Simulation summary

compound & space group & measured & method & result \\
\hline
LaAgP4O12 & P21/c & - & DFT-r2SCAN & n(Ag 4d) per atom summed over filled states 10; DOS-weighted average of E − E$_{VBM}$ over occupied Ag 4d states -0.69 eV; n(La 5d) per atom summed over filled states 1.0; DOS-weighted average of E − E$_{VBM}$ over occupied La 5d states -4.52 eV; n(La 4f) per atom summed over filled states 0.2; DOS-weighted average of E − E$_{VBM}$ over occupied La 4f states -3.20 eV \\
FrNa5P2 & Immm & - & r2SCAN+rVV10 & formation enthalpy -0.40 eV per atom \\
La$_2$Hf$_2$O$_7$ pyrochlore & - & density 7.84 g/cm³ (pyrochlore) & DFT-r2SCAN & shear modulus of elasticity 94.6 GPa; Young modulus 241 GPa; negative ratio of transverse to axial strain 0.27; calculated density 7.93 g cm⁻³; B 175 GPa; universal elastic anisotropy (A$_U$) 0.02 \\
Ba$_3$Y$_4$O$_9$ & R32 & - & r2SCAN shifted to the HSE06 gap & direct absorption edge (α = 1 μm⁻¹) 4.96 eV; calculated energy difference ΔE (absorption onset minus band gap) 0.16 eV; direct absorption edge (α = 10 μm⁻¹) 5.15 eV; coefficient of direct absorption for 589 nm light 0.00 per μm; ideal PCE at 0.5 μm absorber thickness (direct transitions only) 0.0 % \\